Computed values

| crystal | symmetry | system | theory | remark | result | observed |
|---|---|---|---|---|---|---|
| NbWS2Se2 | P-6m2 | +3% uniaxial strain along [0001] | PBE+D3(BJ) | - | lattice parameter along the a axis 3.270 Å; cell length c 12.78 Å; ρ 7.000 g/cm^3; ⟨d$_{NN}$⟩ 2.504 Å; shortest Nb nearest-neighbour distance 2.572 Å; first-shell Nb bond distance (max.) 2.572 Å | - |
| rhombohedral V$_2$Mn$_3$CoGa$_2$ | #160 | - | PBEsol | - | lattice parameter along the a axis 4.029 Å; cell length c 19.77 Å; ρ 8.335 g/cm^3; ⟨d$_{NN}$⟩ 2.452 Å | - |
| Zr3MoC4 | C2/m | +4.5% uniaxial strain along [001] | PBEsol | - | lattice parameter along the a axis 10.65 Å; unit cell dimension b 3.208 Å; cell length c 5.847 Å; ρ 7.074 g/cm^3; ⟨d$_{NN}$⟩ 2.267 Å; shortest C nearest-neighbour distance 2.229 Å | - |
| orthorhombic WMo$_2$Al | #40 | - | r2SCAN | - | lattice parameter along the a axis 4.934 Å; unit cell dimension b 7.029 Å; cell length c 7.030 Å; ρ 10.97 g/cm^3; ⟨d$_{NN}$⟩ 2.548 Å; shortest Al nearest-neighbour distance 2.759 Å | - |
| BaSrHf2O6 | I-42m | - | PBEsol | - | lattice parameter along the a axis 5.788 Å; cell length c 8.306 Å; ρ 8.090 g/cm^3; ⟨d$_{NN}$⟩ 2.199 Å | - |
| monoclinic TiNbGe$_2$Si$_2$ | #5 | -1.6% biaxial strain in the (100) plane | PBE | - | lattice parameter along the a axis 4.929 Å; unit cell dimension b 8.400 Å; cell length c 4.947 Å; ρ 6.318 g/cm^3; ⟨d$_{NN}$⟩ 2.576 Å; shortest Ge nearest-neighbour distance 2.589 Å | - |
| tetragonal bilayer strontium ruthenate | - | - | PBEsol | - | lattice parameter along the a axis 3.902 Å; cell length c 20.30 Å; ρ 6.199 g/cm^3; ⟨d$_{NN}$⟩ 2.107 Å; shortest O nearest-neighbour distance 1.951 Å; first-shell O bond distance (max.) 1.995 Å | a = 3.89, c = 20.732 Å (body-centred tetragonal, n=2 Ruddlesden-Popper, single crystal) |
| WMoSe4 | Pmma | +0.5% biaxial strain in the (001) plane | PBE+D3(BJ) | - | lattice parameter along the a axis 12.82 Å; unit cell dimension b 3.295 Å; cell length c 5.673 Å; ρ 8.253 g/cm^3; ⟨d$_{NN}$⟩ 2.529 Å; shortest Mo nearest-neighbour distance 2.531 Å | - |
| monoclinic ordered Ge$_{2.5}$Si$_{0.5}$N$_4$ | #6 | -0.5% uniaxial strain along [010] | PBEsol | - | lattice parameter along the a axis 7.982 Å; unit cell dimension b 3.039 Å; cell length c 7.997 Å; ρ 4.969 g/cm^3; ⟨d$_{NN}$⟩ 1.805 Å; shortest N nearest-neighbour distance 1.739 Å | - |
| tetragonal BaNiSnTe$_4$ | #82 | +0.75% biaxial strain in the (001) plane | PBE | - | lattice parameter along the a axis 9.167 Å; cell length c 5.410 Å; ρ 6.028 g/cm^3; ⟨d$_{NN}$⟩ 2.760 Å; shortest Ni nearest-neighbour distance 2.571 Å; first-shell Ni bond distance (max.) 2.705 Å | - |
| cubic ordered Cs$_{0.25}$K$_{0.75}$ | #225 | - | PBE | doubtful | lattice parameter along the a axis 10.89 Å; ⟨d$_{NN}$⟩ 4.717 Å | - |
| orthorhombic PtPdSi$_2$ | #31 | +1.2% uniaxial strain along [100] | PBEsol | - | lattice parameter along the a axis 3.577 Å; unit cell dimension b 5.529 Å; cell length c 5.961 Å; ρ 10.07 g/cm^3; ⟨d$_{NN}$⟩ 2.422 Å; shortest Pd nearest-neighbour distance 2.412 Å | - |